Calculated properties

* W2Si (space group Fddd): MACE-MPA-0 (machine-learned potential) V/N 14 Å³ per atom
* Ba2SnTiO6 (space group Fm-3m): DFT (LDA) V/N 13 Å³ per atom
* Co2Ni3Pt5Cu6 (space group P1): PET-OMat-S (machine-learned potential) V/N 13 Å³ per atom
* La2PuB6C3 (space group R-3m): DFT-r2SCAN (remark: not the ground state) V/N 13 Å³ per atom